DFT results

sX-LDA gives HfZr2S3Se3 (space group R3) (uniaxially strained by -1.5% along [11-20]) a calculated smallest direct gap of 1.683 eV.